DFT results

baddeleyite-type hafnium oxide, Mg_Hf–W_Hf complex, charge +1, spin 1/2, about C1 symmetry, nucleus: O with 1 Mg at 2.16 Å and 2 Hf at 2.17 to 2.24 Å, with the most spin by hybrid DFT (HSE06) (remark: this charge is never the stable one) => isotropic ¹⁷O hyperfine coupling a -45.1 MHz, axial ¹⁷O hyperfine coupling b (A∥ = a + 2b) -128 MHz, quadrupole coupling eQVzz/h of ¹⁷O -15.2 MHz, field-gradient asymmetry η 0.07, net spin on the atom (in its Voronoi cell) 0.881 electrons, net s spin on the atom (in its PAW sphere) 0.012 electrons
alpha-alumina, C_O–Ge_Al complex, charge 0, spin 1/2, about C1 symmetry, nucleus: O with 1 Ge at 1.89 Å and 3 Al at 1.89 to 1.97 Å, 2.92 Å from the atom with the most spin by r2SCAN on HSE06 geometries (remark: in a test radical the isotropic part was over 25% off the all-electron value) => isotropic ¹⁷O hyperfine coupling a -9.76 MHz, axial ¹⁷O hyperfine coupling b (A∥ = a + 2b) -3.09 MHz
HZO (HfZrO4) [Pc, no. 7], Y_Zr–H_i complex, polar orthorhombic phase, Hf and Zr in alternate (001) planes, charge +1, spin 1/2, about C1 symmetry, nucleus: O with 2 Hf at 2.10 to 2.15 Å, 1 O at 2.34 Å and 1 Y at 2.40 Å, with the most spin by hybrid DFT (HSE06) (remark: a lower, rearranged state exists) => isotropic ¹⁷O hyperfine coupling a -52.1 MHz, axial ¹⁷O hyperfine coupling b (A∥ = a + 2b) -95.2 MHz, quadrupole coupling eQVzz/h of ¹⁷O -10.3 MHz, field-gradient asymmetry η 0.14, net spin on the atom (in its Voronoi cell) 0.610 electrons, net s spin on the atom (in its PAW sphere) 0.011 electrons
monoclinic zirconia, C_O–Sc_Zr complex, charge +1, spin 1, on the O site with 3 Zr at a mean 2.09 Å, about C1 symmetry, nucleus: O with 1 C at 1.31 Å, 1 Sc at 2.18 Å and 2 Zr at 2.22 to 2.86 Å, 1.31 Å from the atom with the most spin by r2SCAN on HSE06 geometries (remark: in a test radical the isotropic part was over 25% off the all-electron value) => isotropic ¹⁷O hyperfine coupling a -22.9 MHz, axial ¹⁷O hyperfine coupling b (A∥ = a + 2b) 10.9 MHz
monoclinic gallium oxide, Pt_Ga defect, charge 0, spin 1/2, on the Ga site with 6 O at a mean 2.00 Å, about C1 symmetry, nucleus: O with 3 Ga at 1.89 to 2.11 Å and 1 Pt at 2.06 Å, 2.06 Å from the atom with the most spin by PBEsol on HSE06 geometries => isotropic ¹⁷O hyperfine coupling a -11.4 MHz, axial ¹⁷O hyperfine coupling b (A∥ = a + 2b) -2.99 MHz, quadrupole coupling eQVzz/h of ¹⁷O -3.27 MHz, net spin on the atom (in its Voronoi cell) 0.016 electrons